Calculated properties

compound; case; method; remark; result
homogeneous gas-phase protolytic reaction between WF6 and HCOOH producing W(HCOO)F5 and HF; -; transition-state theory with Eckart tunneling on CCSD(T)//ωB97X-D3(BJ) (ωB97X-V for some structures); "the same calculation in ωB97M-V missed its lab check on rates; its basis overbinds saddles with such heavy atoms, so the barrier is probably too low"; "common logarithm of the high-pressure limiting rate coefficient in cm³ molecule⁻¹ s⁻¹ at 100 °C -22.2; common logarithm of the high-pressure limiting rate coefficient in cm³ molecule⁻¹ s⁻¹ at 200 °C -20.5; common logarithm of the high-pressure limiting rate coefficient in cm³ molecule⁻¹ s⁻¹ at 300 °C -19.3; common logarithm of the high-pressure limiting rate coefficient in cm³ molecule⁻¹ s⁻¹ at 400 °C -18.5"
amorphous InGaZnO4 of low density (5.53 g/cm³); O atom (bonded to 1 In, 2 Ga and 1 Zn at 1.87 to 2.40 Å), defect-free, quenched sample 8; LAK on r²SCAN geometries; "such values missed their lab check; a learned potential made the glass"; C_Q(¹⁷O) 3.21 MHz
a free-standing (001) film of 6 cation layers cut from polar orthorhombic (Pca21) Hf0.5Zr0.5O2; polar axis c, Hf and Zr in alternate planes, with 1 × (3 O replaced by 2 N) on each face per 26 Å² cell, faces named by its polarization as cut; LDA on r²SCAN+rVV10 geometries; "not checked against measurements; the film left that phase as it relaxed, and what it became depends on the search; rough, as the bare film leaves this phase"; reaction energy per 3 O replaced by 2 N in the bare film, consuming NH3 and releasing H2O (negative if favorable) 5.244 eV
wurtzite AlN co-doped with Ca (4.17% of cation sites) and Ta (2.08% of cation sites); zero stress, one Al45Ca2TaN48 special quasirandom structure (SQS); PBEsol; the same calculation in HSE06 missed its lab check; calculated bandgap energy (counting any defect levels) 2.69 eV
gas-phase dissociative electron attachment e⁻ + SiH3Ph → SiH2Ph⁻ + H; -; B2GP-PLYP-D3(BJ)//ωB97X-D3(BJ); not checked against measurements; thermochemical threshold E_th(0 K) 2.37 eV
the gas-phase dissociative ionization e⁻ + CF3CH2CH3 → CH3CH2CF2 + F⁺ + 2 e⁻; parent molecule: 1,1,1-trifluoropropane; r²SCAN-D4//ωB97X-D3(BJ); -; thermochemical threshold E_th(0 K) 22.82 eV
SiHF3/Rh(211); -; rev-vdW-DF2; some starts fell apart, so it may be short-lived; "maximum F–Si bond distance in the adsorbate 1.59 Å; intramolecular Si–H bond length of the adsorbed species 1.47 Å"
the gas-phase ion-pair formation e⁻ + InMe(NMe3) → In(NMe3)⁺ + CH3⁻ + e⁻; -; B2GP-PLYP-D3(BJ)//ωB97X-D3(BJ); not checked against measurements; thermochemical threshold E_th(0 K) 6.94 eV